Simulation summary

gaseous LaCp2(NHtBu) | PBE0-D3(BJ) | electric dipole moment: 1.25 D | highest occupied molecular orbital eigenvalue, ε_HOMO: -5.98 eV | theoretical energy difference between the LUMO and the HOMO: 4.75 eV | E_ZPVE: 795.9 kJ/mol | standard molar entropy S°_m(298 K): 576 J/(mol K) | harmonic ν̃ of the most intense IR band: 782 1/cm
gaseous AlEt3 | PBE0-D3(BJ) | electric dipole moment: 0.02 D | highest occupied molecular orbital eigenvalue, ε_HOMO: -6.91 eV | theoretical energy difference between the LUMO and the HOMO: 6.44 eV | E_ZPVE: 506.6 kJ/mol | standard molar entropy S°_m(298 K): 437 J/(mol K) | harmonic ν̃ of the most intense IR band: 652 1/cm